First-principles data

* the gas-phase silylation Ga(CH3)3 + Si2Cl6 → Ga(SiCl3)(CH3)2 + SiCl3CH3: ωB97X-D3(BJ) newly formed Ga–Si bond distance in product 1 2.40 angstrom, Mayer bond order of the first product's new gallium–silicon bond 0.82, charge on Ga in the first product from Hirshfeld population analysis 0.44 e, new Si–C bond length in the second product 1.84 angstrom, MBO of the newly formed Si–C bond in product 2 1.18, partial atomic charge of silicon in the second product (Hirshfeld method) 0.36 e